Computed values

We ran r²SCAN+rVV10 on Cs5LiSb2 (space group No. 194) and found that its mean Bader basin volume V_Bader of Cs is 45.7 Å3, its mean Bader basin volume V_Bader of Li is 5.0 Å3 and its mean Bader basin volume V_Bader of Sb is 76.2 Å3.
When NaLiHfO3 (space group No. 15) is calculated with r2SCAN, the magnitude of the Li quadrupole coupling constant is 0.277 MHz, the highest ν_NQR(Li) is 0.139 MHz, the Vzz(Hf) is -6.29 ×10²¹ V/m², the ηQ(Hf) is 0.08, the magnitude of the Hf quadrupole coupling constant is 513 MHz and the highest ν_NQR(Hf) is 110 MHz.
We ran r²SCAN+U on FrLiMoO4 (space group No. 216) and found that its average Fr Bader charge is 0.92 e, its average Li Bader charge is 0.90 e, its average Mo Bader charge is 2.74 e and its average O Bader charge is -1.14 e.
When Rh2PtZn (space group No. 119) is calculated with r2SCAN, the worst-axis resistivity scaling figure of merit ρ0 × λ is 22.0 ×10⁻¹⁶ Ω m².
We ran r2SCAN on Ca2PdGe2 (space group No. 12) and found that its average Ca Bader charge is 1.37 e, its average Pd Bader charge is -0.92 e and its average Ge Bader charge is -0.91 e.
We ran r2SCAN on Ba2PtAu6Zn (space group No. 12) and found that its nearest-neighbour Au–Zn distance is 2.58 Å, its nearest-neighbour Pt–Au distance is 2.70 Å and its nearest-neighbour Ba–Au distance is 3.25 Å.
When PrSi2 (space group No. 141) is calculated with r2SCAN, the ħω_p (intraband, unscreened) is 5.53 eV, the smallest eigenvalue of the unscreened plasma frequency tensor is 5.29 eV, the energy of the lowest plasmon mode is 15.07 eV, the −ε′/ε″ (633 nm) is 0.31, the solar absorptance at zero transmittance is 35 % and the light transmittance τv of a 10 nm layer is 24 %.
We ran r2SCAN on ScZnSn2 (space group No. 123) and found that its Vzz(Sc) is -0.14 ×10²¹ V/m², its ηQ(Sc) is 0.00, its magnitude of the Sc quadrupole coupling constant is 0.759 MHz, its highest ν_NQR(Sc) is 0.163 MHz, its Vzz(Zn) is 2.12 ×10²¹ V/m² and its ηQ(Zn) is 0.00.
We ran r2SCAN on ScMgPd4Sn2 (space group No. 166) and found that its imaginary dielectric function ε2 (interband only) at 3 eV is 10 and its imaginary dielectric function ε2 (interband only) at 5 eV is 8.1.
When Mg2Ag6Al (space group No. 136) is calculated with r2SCAN, the nearest-neighbour Ag–Al distance is 2.69 Å and the nearest-neighbour Mg–Ag distance is 2.79 Å.
We ran r²SCAN+U on SrFeNpO5 (space group No. 15) and found that its nearest-neighbour Fe–O distance is 1.96 Å, its nearest-neighbour Np–O distance is 2.00 Å and its nearest-neighbour Sr–O distance is 2.47 Å.
We ran r2SCAN on WNiP8 (space group No. 163) and found that its real part of the dielectric constant at a wavelength of 633 nm is 8.7 and its ε2 at 633 nm is 22.
When ScB12H12 (space group C2/c) is calculated with r2SCAN, the nearest-neighbour B–H distance is 1.18 Å and the nearest-neighbour Sc–H distance is 2.14 Å.
We ran r²SCAN+rVV10 on Rb3Y3TiSe8 (space group R-3m) and found that its centre of gravity of the occupied Se 4p states with respect to the top of the valence band is -1.82 eV.
We ran HSE06 on Sr(IO3)2 (space group No. 2) and found that its computed minimum direct band gap is 5.11 eV, its computed band gap in the presence of spin-orbit coupling is 4.95 eV and its computed Eg^dir (with SOC) is 5.05 eV.
When KLiYF5 (space group No. 14) is calculated with r2SCAN, the shear modulus is 27.9 GPa, the Young's modulus E is 71.7 GPa, the Poisson's ratio is 0.29, the crystal density is 3.52 g cm⁻³, the bulk modulus B is 54.4 GPa and the universal anisotropy is 0.30.